Calculated properties

When P substituting for Te (next to 1 Cd and 3 Zn) in CdZnSeTe [Pm] (1 in 8) is calculated with PBEsol, the substitution energy is 1.26 eV.

We ran r²SCAN on Ag_Pd (5-fold site) in La2Pd3InSi4 [P-4m2] (1 in every 12 substituted) and found that its substitution energy is 1.83 eV.

When Cu_Mn in MgMnSn4 [Fmmm] (1 in every 4 substituted) is calculated with HSE06 (remark: doubtful: it includes the strain energy of another functional's geometry), the substitution energy is 0.12 eV.

We ran PBEsol on S_As in Sr3AsSb [Pmmn] (1 in every 6 substituted) and found that its substitution energy is -1.05 eV.

When Ag_Ni in ZrIr2Ni [P4/mmm] (1 in every 8 substituted) is calculated with MACE-MPA-0 (machine-learned potential), the substitution energy is 1.13 eV.

We ran PBEsol on Br_O (site 3 of 8) in silica [P1] (1 in every 32 substituted) and found that its substitution energy is 5.34 eV.

When Zn substituting for Ge in SrMg6Ge2 [P4/mmm] (1 in 8) is calculated with r2SCAN+SOC (remark: doubtful: it includes the strain energy of another functional's geometry), the substitution energy is 0.60 eV.

When Si_S in zinc-blende cadmium sulfide [F-43m] (1 in every 16 substituted) is calculated with OFR2 (remark: doubtful: it includes the strain energy of another functional's geometry), the substitution energy is 4.36 eV.

When Si_Sb in FrMnSb [P4/nmm] (1 in every 8 substituted) is calculated with r2SCAN+rVV10, the substitution energy is 1.90 eV.

We ran LDA on Cd substituting for Al in In2AlAs3 [Cm] (1 in 5) (remark: doubtful: it includes the strain energy of another functional's geometry) and found that its substitution energy is 1.31 eV.

We ran HSE06 on Tl substituting for Cd in Cd2SnO4 [Pbam] (1 in 8) (remark: doubtful: it includes the strain energy of another functional's geometry) and found that its substitution energy is 1.94 eV.

When Sr_Ag in alpha′-Ag3In (1 in every 24 substituted) is calculated with BLYP (remark: doubtful: it includes the strain energy of another functional's geometry), the substitution energy is -0.97 eV.

We ran PBEsol on Pb substituting for Mn in B2 NiMn [Pm-3m] (1 in 16) and found that its substitution energy is 0.81 eV.

We ran MACE-MPA-0 (machine-learned potential) on S_O in ruthenium trioxide [P6_322] (1 in every 18 substituted) and found that its substitution energy is -0.17 eV.

When Bi substituting for Te in Ga4TeSe3 [Pmn21] (1 in 4) is calculated with HSE06+D3(BJ) (remark: doubtful: it includes the strain energy of another functional's geometry), the substitution energy is 1.70 eV.

We ran MACE-MPA-0 (machine-learned potential) on Si_Ge (site 1 of 2) in Al2Ge2O7 [P2_1/m] (1 in every 8 substituted) and found that its substitution energy is -3.14 eV.

We ran SevenNet-0 (machine-learned potential) on Nb_Ni in B2 nickel monoaluminide [Pm-3m] (1 in every 16 substituted) and found that its substitution energy is 1.16 eV.

When Mo_Zn in zinc telluride [P6_422] (1 in every 12 substituted) is calculated with PBEsol (remark: doubtful), the substitution energy is 2.39 eV.

We ran HSE06 on Hf_Ca in CaPtPdIn [F-43m] (1 in every 8 substituted) and found that its substitution energy is -1.15 eV.

We ran PBEsol on Bi_Ag (site 1 of 2) in 4H-silver (1 in every 48 substituted) and found that its substitution energy is 0.40 eV.

When Lu_Y in Y2Sc3In3N8 [C2/m] (1 in every 4 substituted) is calculated with PBEsol, the substitution energy is -0.27 eV.

We ran PBEsol on In substituting for Zn in Rh4ZnGe2 [P4/mmm] (1 in 4) and found that its substitution energy is 1.10 eV.

We ran PET-OMat-S (machine-learned potential) on Ir substituting for In in chalcopyrite AgInSe2 [I-42d] (1 in 10) and found that its substitution energy is 2.91 eV.

We ran PBEsol on Au_Pt (site 1 of 3) in La2Pt4Al3Si [P-4m2] (1 in every 16 substituted) (remark: doubtful) and found that its substitution energy is 0.84 eV.